At the HSE06 level, orthorhombic Y2AuS in Cmcm, orthorhombic shows a calculated energy band gap of 0.00 eV.
According to HSE06, La2W3O12 in C2/c has a calculated energy band gap of 5.38 eV.